Calculated properties

formula  symmetry  case  experimental value  theory  result
δ-HfN  -  pressure: 3 GPa  HfN (rock salt, Fm-3m) at ambient pressure: bulk modulus = 306 GPa (from single-crystal elastic constants)  DFT-PBEsol  bulk modulus B 307 GPa
BGaP2  R3m  -  -  DFT (LDA)  electron band mass 0.31 m_e